{"formula": "amorphous In-Zn oxide (In:Zn = 1:2)", "case": "O vacancy holding one H (charge 0; with one electron trapped on metals)", "xc": "HSE06 on r²SCAN geometries", "remark": "not checked against measurements; a learned potential made the glass; such forms are almost never the stable ones; most sites may ionize in a larger cell", "standard deviation of the whole ESR pattern from In, Ga and H hyperfine splittings (mean over 9 sites) [mT]": 205.1, "standard deviation of the whole ESR pattern from In, Ga and H hyperfine splittings (lowest of 9 sites) [mT]": 4.9, "standard deviation of the whole ESR pattern from In, Ga and H hyperfine splittings (highest of 9 sites) [mT]": 594.8, "scatter (1σ) of the standard deviation of the whole ESR pattern from In, Ga and H hyperfine splittings (over 9 sites) [mT]": 190.6}
{"formula": "Ga₂O₃ in the amorphous state", "case": "O vacancy holding one H (charge 0; as H on metal; the missing O was bonded to 3 Ga; nearest metals Ga at 1.9 Å, Ga at 2.1 Å, Ga at 2.3 Å, Ga at 3.1 Å and Ga at 3.1 Å)", "xc": "r2SCAN", "remark": "not checked against measurements; a learned potential made the glass; this form is never the stable one in HSE06", "standard deviation of the whole ESR pattern from In, Ga and H hyperfine splittings [mT]": 149.1, "standard deviation of the whole ESR pattern from In, Ga and H hyperfine splittings (without the nucleus that adds most) [mT]": 19.4, "participation ratio of the spin (as a share of a cell of about 180 atoms)": 0.028}